Simulation summary

vasilite (Pd$_{16}$S$_{7}$) / r²SCAN / intraband plasma frequency 1.86 eV / Fermi velocity v$_{F}$ (rms) 1.76 ×10⁵ m/s / figure of merit ρ$_{0λ}$ 27.4 ×10⁻¹⁶ Ω m²
Pd7Cu4Au (P-3m1) / r²SCAN / intraband plasma frequency 3.71 eV / Fermi velocity v$_{F}$ (rms) 3.30 ×10⁵ m/s / figure of merit ρ$_{0λ}$ 14.0 ×10⁻¹⁶ Ω m² / minimum unscreened plasma frequency 3.49 eV / Drude plasma energy (maximum over directions) 4.12 eV / ρλ product along the best axis 11.8 ×10⁻¹⁶ Ω m²
Ba$_{5}$Mg$_{18}$Si$_{13}$ (No. 189) / r²SCAN / intraband plasma frequency 1.27 eV / Fermi velocity v$_{F}$ (rms) 3.55 ×10⁵ m/s / figure of merit ρ$_{0λ}$ 115 ×10⁻¹⁶ Ω m² / minimum unscreened plasma frequency 0.53 eV / Drude plasma energy (maximum over directions) 2.06 eV / ρλ product along the best axis 44.7 ×10⁻¹⁶ Ω m²
CuCo$_{5}$S$_{8}$ (No. 216) / r²SCAN / intraband plasma frequency 1.77 eV / Fermi velocity v$_{F}$ (rms) 2.41 ×10⁵ m/s / figure of merit ρ$_{0λ}$ 40.7 ×10⁻¹⁶ Ω m² / charge-current spin polarization P$_{j}$ 100 %
Ta$_{2}$Al$_{5}$Ge$_{5}$ (No. 63) / r²SCAN / intraband plasma frequency 2.55 eV / Fermi velocity v$_{F}$ (rms) 4.89 ×10⁵ m/s / figure of merit ρ$_{0λ}$ 41.2 ×10⁻¹⁶ Ω m² / minimum unscreened plasma frequency 1.48 eV / Drude plasma energy (maximum over directions) 3.59 eV / ρλ product along the best axis 23.8 ×10⁻¹⁶ Ω m²
HfTiN2 (P63/mmc) / r²SCAN / intraband plasma frequency 0.86 eV / Fermi velocity v$_{F}$ (rms) 3.04 ×10⁵ m/s / figure of merit ρ$_{0λ}$ 229 ×10⁻¹⁶ Ω m² / minimum unscreened plasma frequency 0.81 eV / Drude plasma energy (maximum over directions) 0.94 eV / ρλ product along the best axis 199 ×10⁻¹⁶ Ω m²
Y$_{4}$Rh$_{2}$IrCu (No. 123) / r²SCAN / intraband plasma frequency 4.70 eV / Fermi velocity v$_{F}$ (rms) 5.88 ×10⁵ m/s / figure of merit ρ$_{0λ}$ 14.2 ×10⁻¹⁶ Ω m² / minimum unscreened plasma frequency 3.91 eV / Drude plasma energy (maximum over directions) 5.05 eV / ρλ product along the best axis 12.6 ×10⁻¹⁶ Ω m²
Y$_{2}$Ni$_{2}$Sn (No. 127) / r²SCAN / intraband plasma frequency 3.89 eV / Fermi velocity v$_{F}$ (rms) 4.72 ×10⁵ m/s / figure of merit ρ$_{0λ}$ 16.5 ×10⁻¹⁶ Ω m² / minimum unscreened plasma frequency 3.02 eV / Drude plasma energy (maximum over directions) 5.21 eV / ρλ product along the best axis 10.4 ×10⁻¹⁶ Ω m²
TiNbIn (No. 194) / r²SCAN / intraband plasma frequency 3.04 eV / Fermi velocity v$_{F}$ (rms) 3.69 ×10⁵ m/s / figure of merit ρ$_{0λ}$ 21.0 ×10⁻¹⁶ Ω m² / minimum unscreened plasma frequency 2.65 eV / Drude plasma energy (maximum over directions) 3.69 eV / ρλ product along the best axis 13.9 ×10⁻¹⁶ Ω m²
Co2RhGa4 (I4/mmm) / r²SCAN / intraband plasma frequency 4.73 eV / Fermi velocity v$_{F}$ (rms) 5.73 ×10⁵ m/s / figure of merit ρ$_{0λ}$ 13.6 ×10⁻¹⁶ Ω m² / minimum unscreened plasma frequency 4.10 eV / Drude plasma energy (maximum over directions) 5.02 eV / ρλ product along the best axis 12.0 ×10⁻¹⁶ Ω m²
La$_{3}$Sb$_{2}$Se (No. 164) / r2SCAN+rVV10 / intraband plasma frequency 3.15 eV / Fermi velocity v$_{F}$ (rms) 6.05 ×10⁵ m/s / figure of merit ρ$_{0λ}$ 30.7 ×10⁻¹⁶ Ω m² / minimum unscreened plasma frequency 2.60 eV / Drude plasma energy (maximum over directions) 3.40 eV / ρλ product along the best axis 26.7 ×10⁻¹⁶ Ω m²
Sc$_{3}$AuAl$_{3}$Si$_{2}$ (No. 189) / r²SCAN / intraband plasma frequency 3.33 eV / Fermi velocity v$_{F}$ (rms) 3.63 ×10⁵ m/s / figure of merit ρ$_{0λ}$ 17.7 ×10⁻¹⁶ Ω m² / minimum unscreened plasma frequency 2.15 eV / Drude plasma energy (maximum over directions) 3.79 eV / ρλ product along the best axis 14.1 ×10⁻¹⁶ Ω m²
Sr2La4Sb3N2 (I4/mmm) / r2SCAN+rVV10 / intraband plasma frequency 1.79 eV / Fermi velocity v$_{F}$ (rms) 3.68 ×10⁵ m/s / figure of merit ρ$_{0λ}$ 60.3 ×10⁻¹⁶ Ω m² / minimum unscreened plasma frequency 0.28 eV / Drude plasma energy (maximum over directions) 2.18 eV / ρλ product along the best axis 40.5 ×10⁻¹⁶ Ω m²
Nb$_{2}$W$_{3}$B$_{2}$ (No. 12) / r²SCAN / intraband plasma frequency 3.70 eV / Fermi velocity v$_{F}$ (rms) 4.55 ×10⁵ m/s / figure of merit ρ$_{0λ}$ 18.1 ×10⁻¹⁶ Ω m² / minimum unscreened plasma frequency 3.49 eV / Drude plasma energy (maximum over directions) 4.04 eV / ρλ product along the best axis 15.8 ×10⁻¹⁶ Ω m²
CaNi$_{4}$P$_{3}$ (No. 123) / r²SCAN / intraband plasma frequency 4.59 eV / Fermi velocity v$_{F}$ (rms) 4.25 ×10⁵ m/s / figure of merit ρ$_{0λ}$ 10.3 ×10⁻¹⁶ Ω m² / minimum unscreened plasma frequency 3.90 eV / Drude plasma energy (maximum over directions) 4.89 eV / ρλ product along the best axis 9.06 ×10⁻¹⁶ Ω m²
Y$_{3}$Ta$_{2}$N$_{6}$ (No. 139) / r²SCAN / intraband plasma frequency 3.19 eV / Fermi velocity v$_{F}$ (rms) 7.24 ×10⁵ m/s / figure of merit ρ$_{0λ}$ 35.4 ×10⁻¹⁶ Ω m² / minimum unscreened plasma frequency 0.43 eV / Drude plasma energy (maximum over directions) 3.89 eV / ρλ product along the best axis 23.8 ×10⁻¹⁶ Ω m²
MgTiIn$_{2}$ (No. 123) / r²SCAN / intraband plasma frequency 2.92 eV / Fermi velocity v$_{F}$ (rms) 5.48 ×10⁵ m/s / figure of merit ρ$_{0λ}$ 34.1 ×10⁻¹⁶ Ω m² / minimum unscreened plasma frequency 2.46 eV / Drude plasma energy (maximum over directions) 3.67 eV / ρλ product along the best axis 20.2 ×10⁻¹⁶ Ω m²
Sc2CoRhGa4 (Amm2) / r²SCAN / intraband plasma frequency 3.19 eV / Fermi velocity v$_{F}$ (rms) 3.40 ×10⁵ m/s / figure of merit ρ$_{0λ}$ 17.6 ×10⁻¹⁶ Ω m² / minimum unscreened plasma frequency 2.82 eV / Drude plasma energy (maximum over directions) 3.66 eV / ρλ product along the best axis 13.4 ×10⁻¹⁶ Ω m²
Na$_{2}$Cu$_{2}$PuTe$_{4}$ (No. 12) / r2SCAN+rVV10 / intraband plasma frequency 1.50 eV / Fermi velocity v$_{F}$ (rms) 2.54 ×10⁵ m/s / figure of merit ρ$_{0λ}$ 74.6 ×10⁻¹⁶ Ω m² / minimum unscreened plasma frequency 0.23 eV / Drude plasma energy (maximum over directions) 2.57 eV / ρλ product along the best axis 25.6 ×10⁻¹⁶ Ω m²
Hf7Co2Sn2 (Imm2) / r²SCAN / intraband plasma frequency 3.49 eV / Fermi velocity v$_{F}$ (rms) 3.46 ×10⁵ m/s / figure of merit ρ$_{0λ}$ 14.6 ×10⁻¹⁶ Ω m² / minimum unscreened plasma frequency 1.38 eV / Drude plasma energy (maximum over directions) 5.56 eV / ρλ product along the best axis 6.02 ×10⁻¹⁶ Ω m²
CaYCo (No. 12) / r²SCAN / intraband plasma frequency 1.82 eV / Fermi velocity v$_{F}$ (rms) 2.28 ×10⁵ m/s / figure of merit ρ$_{0λ}$ 38.7 ×10⁻¹⁶ Ω m² / minimum unscreened plasma frequency 1.60 eV / Drude plasma energy (maximum over directions) 2.08 eV / ρλ product along the best axis 30.1 ×10⁻¹⁶ Ω m²
Pd$_{3}$Pt$_{2}$Sn$_{2}$ (No. 12) / r²SCAN / intraband plasma frequency 5.84 eV / Fermi velocity v$_{F}$ (rms) 7.72 ×10⁵ m/s / figure of merit ρ$_{0λ}$ 11.4 ×10⁻¹⁶ Ω m² / minimum unscreened plasma frequency 5.04 eV / Drude plasma energy (maximum over directions) 6.46 eV / ρλ product along the best axis 9.44 ×10⁻¹⁶ Ω m²
LaMg3Zn2 (C2/m) / r²SCAN / intraband plasma frequency 3.92 eV / Fermi velocity v$_{F}$ (rms) 4.68 ×10⁵ m/s / figure of merit ρ$_{0λ}$ 16.1 ×10⁻¹⁶ Ω m² / minimum unscreened plasma frequency 3.09 eV / Drude plasma energy (maximum over directions) 4.45 eV / ρλ product along the best axis 12.0 ×10⁻¹⁶ Ω m²
Ga$_{2}$AlSn (No. 166) / r²SCAN / intraband plasma frequency 9.49 eV / Fermi velocity v$_{F}$ (rms) 13.3 ×10⁵ m/s / figure of merit ρ$_{0λ}$ 7.67 ×10⁻¹⁶ Ω m² / minimum unscreened plasma frequency 8.20 eV / Drude plasma energy (maximum over directions) 10.08 eV / ρλ product along the best axis 6.96 ×10⁻¹⁶ Ω m²
orthorhombic copper(II) selenide / r²SCAN / intraband plasma frequency 3.21 eV / Fermi velocity v$_{F}$ (rms) 5.04 ×10⁵ m/s / figure of merit ρ$_{0λ}$ 24.4 ×10⁻¹⁶ Ω m² / minimum unscreened plasma frequency 1.34 eV / Drude plasma energy (maximum over directions) 3.92 eV / ρλ product along the best axis 16.2 ×10⁻¹⁶ Ω m²
Au2GaBr6 (C2/c) / r2SCAN+rVV10 / intraband plasma frequency 2.21 eV / Fermi velocity v$_{F}$ (rms) 5.49 ×10⁵ m/s / figure of merit ρ$_{0λ}$ 55.6 ×10⁻¹⁶ Ω m² / minimum unscreened plasma frequency 0.03 eV / Drude plasma energy (maximum over directions) 3.80 eV / ρλ product along the best axis 18.7 ×10⁻¹⁶ Ω m²
YRhSn (No. 189) / r²SCAN / intraband plasma frequency 3.32 eV / Fermi velocity v$_{F}$ (rms) 3.94 ×10⁵ m/s / figure of merit ρ$_{0λ}$ 20.1 ×10⁻¹⁶ Ω m² / minimum unscreened plasma frequency 2.79 eV / Drude plasma energy (maximum over directions) 4.19 eV / ρλ product along the best axis 12.9 ×10⁻¹⁶ Ω m²
VW$_{6}$Mo (No. 123) / r²SCAN / intraband plasma frequency 6.37 eV / Fermi velocity v$_{F}$ (rms) 7.96 ×10⁵ m/s / figure of merit ρ$_{0λ}$ 10.8 ×10⁻¹⁶ Ω m² / minimum unscreened plasma frequency 6.36 eV / Drude plasma energy (maximum over directions) 6.38 eV / ρλ product along the best axis 10.6 ×10⁻¹⁶ Ω m²
Ce$_{5}$SmN$_{6}$ (No. 12) / r²SCAN / intraband plasma frequency 2.94 eV / Fermi velocity v$_{F}$ (rms) 2.45 ×10⁵ m/s / figure of merit ρ$_{0λ}$ 20.2 ×10⁻¹⁶ Ω m² / minimum unscreened plasma frequency 2.87 eV / Drude plasma energy (maximum over directions) 2.98 eV / ρλ product along the best axis 19.8 ×10⁻¹⁶ Ω m²
Fe2Pd9Sn (P4/mmm) / r²SCAN / intraband plasma frequency 3.83 eV / Fermi velocity v$_{F}$ (rms) 4.35 ×10⁵ m/s / figure of merit ρ$_{0λ}$ 18.1 ×10⁻¹⁶ Ω m² / minimum unscreened plasma frequency 3.73 eV / Drude plasma energy (maximum over directions) 3.87 eV / ρλ product along the best axis 17.9 ×10⁻¹⁶ Ω m²
Sc$_{4}$Rh$_{2}$CuZn (No. 166) / r²SCAN / intraband plasma frequency 5.16 eV / Fermi velocity v$_{F}$ (rms) 5.31 ×10⁵ m/s / figure of merit ρ$_{0λ}$ 10.3 ×10⁻¹⁶ Ω m² / minimum unscreened plasma frequency 5.06 eV / Drude plasma energy (maximum over directions) 5.21 eV / ρλ product along the best axis 10.1 ×10⁻¹⁶ Ω m²
NiPd$_{4}$AlP (No. 123) / r²SCAN / intraband plasma frequency 3.02 eV / Fermi velocity v$_{F}$ (rms) 6.00 ×10⁵ m/s / figure of merit ρ$_{0λ}$ 34.6 ×10⁻¹⁶ Ω m² / minimum unscreened plasma frequency 2.83 eV / Drude plasma energy (maximum over directions) 3.37 eV / ρλ product along the best axis 28.3 ×10⁻¹⁶ Ω m²